Computed values

- Pd₄Si (Cmmm, no. 65), (0 2 1) slab: r2SCAN workfunction 4.8 eV
- LaPt₅ (P6/mmm, no. 191): r2SCAN E_f -0.8 eV per atom
- Y2GaSn (P21/m): r2SCAN+rVV10 E_f -0.9 eV per atom
- Sr₂In₂O₅ (Pnma, no. 62): HSE06 theoretical bandgap energy 2.4 eV
- BaTa₂O₆ (P-31m, no. 162): HSE06 low-frequency dielectric constant 15; vs experimental value: BaTa2O6 (phase not stated): static permittivity 22 (film, sputtered)
- BiZr2NbO8 (P-1): G₀W₀@r2SCAN (with r2SCAN's spin-orbit coupling added) theoretical direct bandgap Eg,dir (G0W0 with SOC) 4.41 eV, theoretical G₀W₀+SOC gap difference Eg(direct) − Eg(fundamental) 0.17 eV
- SrCe2Cu4Ge4 (Immm): r2SCAN+rVV10 (remark: the magnetic order is undecided) maximum magnetic moment on an individual atom 0.73 μB, saturation magnetisation μ_0M_s 0.00 T, absolute DOS spin polarization at EF 0.00 %, energy of the lowest non-ferromagnetic order relative to the ferromagnetic state -3 meV per magnetic atom
- Hf₇N (R-3, no. 148), (21-31) slab: r2SCAN surface formation energy 1.9 J m-2
- Ni₆AlSi (P4/mmm, no. 123): r2SCAN magnetization M 0.2 μB/atom
- Ca23ZnHf4O32 (Amm2): r2SCAN0 theoretical bandgap energy 6.8 eV
- Ti₈C₄N₃ (C2/m, no. 12), (0 0 1) slab, sites: 1: RPA, on RPBE's structures Cl adsorption energy (RPA) -2.53 eV
- Ag₂CdSiTe₂Se₂ (C2, no. 5): HSE06 theoretical bandgap energy 1.3 eV
- Ca₃UO₆ (P2₁/c, no. 14): HSE06 theoretical bandgap energy 4.1 eV
- Nb₄W₅ (I4/mmm, no. 139), (1 1 0) slab: r2SCAN *H₂O adsorption energy ΔE from r2SCAN -0.70 eV, *NH₃ adsorption energy ΔE from r2SCAN -0.94 eV, E_ads(H₂O) − E_ads(NH₃) (r2SCAN) 0.233 eV
- Y₄Bi₈Ta₃SbO₂₈ (P2/m, no. 10): r2SCANh theoretical minimum direct band gap 3.01 eV, theoretical Eg^SOC 2.37 eV, D_calc 8.46 g/cm^3, decomposition energy (negative if stable) 52 meV per atom
- LiNi₃Ga₄ (R-3m, no. 166), (01-15) slab, spin-restricted: r2SCAN surface formation energy 1.1 J m-2